Calculated properties

Li2SrAsP (I4mm) by vdW-DF-C09 => mean atomic volume 19 Å^3/atom
Pd5V (Cmmm, #65) by r²SCAN => lattice parameter along the a axis 3.884 Å, b 11.66 Å, length of lattice vector c 3.899 Å, ρ 10.97 g/cm^3, nearest-neighbor distance averaged over all atoms 2.710 Å, shortest V nearest-neighbour distance 2.702 Å
B8MnV5 (C2, #5), (100) plane strained biaxially by -1% by r²SCAN => computed electronic band gap 0.0 eV
CrMoPt6 (P4/mmm, #123) by SevenNet-l3i5 (machine-learned potential) => incompressibility 223 GPa
In2NiPd (Pmm2, #25), (001) plane strained biaxially by -0.5% by MACE-MPA-0 (machine-learned potential) => mean atomic volume 17 Å^3/atom
Rb3VSeTe3 (R3m) by r²SCAN => second-order elastic constant C44 5.08 GPa
PdSi2 (Pnnm, #58) by PET-MAD-S 1.6 (machine-learned potential) => Hill-averaged shear modulus G_H 48.27 GPa, Young's modulus (Voigt–Reuss–Hill average) 129.4 GPa, relative energy E_rel (reference: C2/m structure) -67.87 meV per atom, Poisson's ratio (Hill) 0.340, polycrystalline longitudinal sound velocity 5.916 km/s, S-wave velocity of the polycrystalline material 2.911 km/s
Cs4CdZnPb2 (C2/m) by PBEsol => effective mass of electrons 0.18 m0
AgCSe3 (R-3c, #167) by PBEsol => mean atomic volume 21 Å^3/atom
Ru4Pd4Ni (I4/mmm) by MACE-MPA-0 (machine-learned potential) => mean atomic volume 14 Å^3/atom
Eu2H6Mn (P-3m1, #164) by PBEsol => N(E) within ~0.2 eV of E_F 1.558 states/eV per atom, spin polarisation of the electronic states near the Fermi level 91.34 %, Hill-averaged shear modulus G_H 39.93 GPa, Young's modulus (Voigt–Reuss–Hill average) 99.50 GPa, second-order elastic constant C11 137.7 GPa, second-order elastic constant C12 35.38 GPa
B4O7Zn (Cmcm, #63) by MS1 (remark: doubtful: the cell isn't fully relaxed) => mean atomic volume 8 Å^3/atom
HfZrTi2Pd4Cu4Ga4 (I-42m) by r²SCAN => computed electronic band gap 0.0 eV
Ga2Se6Sr3 (I4/mmm, #139) by LAK (remark: doubtful: it includes the strain energy of another functional's geometry) => heat of formation -1.3 eV/atom
W2VS4Te2 (P3m1) by LDA (remark: doubtful: the smearing may have much effect on the result) => net spin moment 0.1 μB per atom
CuGeNi6 (P-6m2, #187), uniaxial [1-100] strain of +1% by PBEsol => N(E) within ~0.2 eV of E_F 1.252 states/eV per atom, spin polarisation of the electronic states near the Fermi level -43.61 %, maximum spin magnetic moment on a single atom 0.267 μ_B, E(ε) − E(0) 0.665 meV per atom, applied uniaxial stress (σ > 0 for tension) 2.002 GPa